Simulation summary

According to HSE06 on r2SCAN geometries, a Zn atom (bonded to 3 O; to 4 O without the defect; 2.12 Å from the defect) at an O vacancy (charge 0; the missing O was bonded to 1 In and 2 Zn; nearest metals Zn at 1.6 Å, In at 1.8 Å, Zn at 2.1 Å, Zn at 3.8 Å and In at 4.0 Å) in InGaZnO4 in a low-density amorphous state at 5.24 g/cm³ (remark: such values missed their lab check; a learned potential made the glass) has a quadrupole coupling C_Q of ⁶⁷Zn of 34.8 MHz.